[rev-vdW-DF2] Al(N(CH3)2)(dmap) adsorbed on Al-terminated Ni2Al3(10-11), dmap: 1-dimethylamino-2-propoxide: maximum Al-N bond length within the adsorbate = 2.10 Å, maximum C-N bond length within the adsorbate = 1.49 Å